Simulation summary

We ran r²SCAN+rVV10 with HSE06 band edges on Bi$_2$Se$_3$O$_{10}$ (110) on top of BaO$_2$ (001) (remark: this method missed its lab check) and found that its CBO (film − the substrate) is -0.78 eV.

When AgAlSe$_2$ (101) on top of MgGeAs$_2$ (101), fit 2 is calculated with HSE06 (remark: this method missed its lab check), the CBO (film − the substrate) is -0.01 eV.